Simulation summary

ordered CoSi₀.₅Ge₀.₅ in P2₁, no. 4, in the unit cell of Ru₂SiGe by DFT-r2SCAN → bulk elastic modulus 31 GPa